Within r2SCAN, a (100) film of Y2Mo2Ge2C (about 9 Å thick (on the ordered crystal's own axes), with W for the outermost Mo) is found to have a calculated electronic band gap of 0.00 eV. Within HSEsol, a (11-20) slab of Fe-Co-Ni compound Fe$_2$CoNi$_3$ (space group P-3m1) (4.9 Å thick layer) (remark: doubtful: it includes the strain energy of another functional's geometry) is found to have a surface energy σ of 2.01 J/m^2. A (101) slab of Pd-Tl compound PdTl$_2$ (space group I4/mcm) (10.9 Å thick layer) was studied in PBEsol, where its electron work function equals 4.04 eV. A (010) slab of La$_2$WMoC$_3$ (lanthanum tungsten molybdenum carbide) (space group Cm) (5.1 Å thick layer) was studied in PBEsol, where its average DOS within approximately ±0.2 eV of the Fermi level equals 0.543 states/eV per atom. The (110) surface of Ca2Ti2SnO8 (space group C2/m) (10.5 Å film) was studied in HSE06, where its IP equals 7.15 eV. In$_4$AlP$_3$Sb$_2$ (space group Imm2) was studied in r2SCAN, where its V/N equals 28.1 Å^3/atom. Within r2SCAN, neutral antisite Ti on the Ta sublattice (site 2 of 4) in Ta$_5$Ti$_3$C$_8$ (tantalum titanium carbide) (space group C222) (supercell size: 32 atoms, reference: pure elements) is found to have an energy of formation of -0.68 eV. PdAu3Al4 (space group Cc) was studied in r2SCAN, where its D$_{calc}$ equals 9.996 g/cm³, its ⟨d$_{NN}$⟩ equals 2.555 Å, its unit-cell parameter a equals 7.055 Å, its unit cell dimension b equals 11.95 Å, its unit cell dimension c equals 7.259 Å and its conventional unit-cell parameter β equals 119.1 degrees. LaAlO$_3$ (lanthanum aluminum oxide) (space group I4/mcm) was studied in PBEsol, where its unit-cell parameter a equals 5.329 Å and its unit cell dimension c equals 7.593 Å. A N-for-O substitution (next to 2 Ge and 1 Ti) in TiGeO$_4$ (space group Pmc2$_1$) (substitution level 1/16) was studied in r2SCAN, where its calculated HOMO-LUMO gap equals 1.550 eV. A (001) slab of Mo$_2$VO$_6$ (molybdenum vanadium oxide) (space group P4$_2$/mnm) (16.6 Å thick layer) was studied in PBEsol, where its net magnetization equals 0.12 μB per atom. Within rVV10, a neutral S vacancy (site 1 of 2) in Hf3S5Te (space group P31m) (27-atom cell, from the pure elements) is found to have an energy of formation of 4.01 eV. the Ti-Nb-Mo-Co compound TiNbMoCo (space group Imm2) was studied in PBEsol, where its unit-cell parameter a equals 3.185 Å, its unit cell dimension b equals 4.250 Å, its unit cell dimension c equals 8.659 Å, its D$_{calc}$ equals 8.377 g/cm³, its ⟨d$_{NN}$⟩ equals 2.656 Å and its minimum interatomic distance equals 2.656 Å. Within r2SCAN, a neutral Y-site vacancy (5-fold site) in Y$_8$CTe$_3$S$_3$ (space group R-3m) (supercell size: 30 atoms) is found to have an average DOS within approximately ±0.4 eV of the Fermi level of 0.445 states/eV per atom. A Cd-for-Au substitution (11-fold site) in Au-Ag compound Au$_4$Ag$_7$ (space group P-6m2) (substitution level 1/16) was studied in MS-B86bl, where its average DOS within approximately ±0.4 eV of the Fermi level equals 0.286 states/eV per atom. MgScRuIrZn$_2$ (space group P1) was studied in SOGGA (remark: doubtful: it includes the strain energy of another functional's geometry), where its formation energy from the elements equals -0.29 eV per atom. A (101) slab of Zr-Co-Ga compound Zr$_4$CoGa (space group P4/mcc) (8.3 Å thick layer) was studied in PBEsol, where its calculated electronic band gap equals 0.00 eV. BaSr2Mg (space group P4mm) was studied in r2SCAN+SOC, where its calculated electronic band gap equals 0.00 eV. A (001) slab of GdBiO$_4$ (gadolinium bismuth oxide) (space group P2$_1$/c) (7.7 Å thick layer) was studied in HSE06, where its IP equals 6.94 eV. epsilon-FeSi-type NiSi was studied in HSE06, where its average DOS within approximately ±0.4 eV of the Fermi level equals 0.233 states/eV per atom. Within OFR2, a (11-20) slab of ScVB$_4$ (scandium vanadium boride) (space group P6/mmm) (9.1 Å thick layer) is found to have an electron work function of 4.47 eV. Within HISS+SOC, a (110) slab of Ta-Nb-W compound Ta$_4$NbW (space group P4/mmm) (9.2 Å thick layer) (remark: doubtful) is found to have an average DOS within approximately ±0.2 eV of the Fermi level of 0.725 states/eV per atom. A (100) slab of Ru-Sn compound RuSn$_2$ (space group I4/mcm) (12.7 Å thick layer) was studied in HSE06, where its average DOS within approximately ±0.2 eV of the Fermi level equals 0.517 states/eV per atom. Within MACE-MPA-0 (machine-learned potential), LaYCu4O8 (space group I-4) is found to have a formation energy from the elements of -1.81 eV per atom. A neutral Pt-site vacancy (next to 1 Mn and 11 Pt) in Mn-Pt compound MnPt$_8$ (space group I4/mmm) (Pt-rich environment, 27 atoms per supercell) was studied in PBEsol (remark: doubtful), where its energy of formation equals 1.46 eV. A Mn-for-Ir substitution in Mg-Ir-Al compound Mg$_2$IrAl$_3$ (space group R-3m) (substitution level 1/8) was studied in PBEsol, where its substitution energy E$_{sub}$ equals 1.51 eV. A (11-20) slab of Ni-Ag-Cu-In compound NiAgCu$_2$In$_2$ (space group P3m1) (8.8 Å thick layer) was studied in HISS, where its electron work function equals 4.47 eV. Within HSE06, a (110) slab of Ti-Ni compound Ti$_5$Ni$_3$ (space group P4/mmm) (8.4 Å thick layer) is found to have an average DOS within approximately ±0.2 eV of the Fermi level of 0.637 states/eV per atom. the RbAlSbH (11-20) surface (space group R3m) (17.5 Å thick layer) was studied in r2SCAN+SOC (remark: doubtful: it includes the strain energy of another functional's geometry), where its surface energy σ equals 0.41 J/m^2. Within PBEsol, a (11-20) slab of Zn-Sn-Bi compound ZnSn$_2$Bi (space group R3m) (4.4 Å thick layer) (remark: doubtful) is found to have an average DOS within approximately ±0.2 eV of the Fermi level of 0.276 states/eV per atom. Dy substituting for Sc in Sc2Ni2O7 (space group Fd-3m) (1 in 8) was studied in PBEsol, where its calculated maximum bandgap in the neighbourhood of the Fermi energy equals 0.576 eV and its calculated HOMO-LUMO gap equals 0.000 eV. Within AM05, Zr2GaN (space group R3m) is found to have an average DOS within approximately ±0.4 eV of the Fermi level of 0.388 states/eV per atom.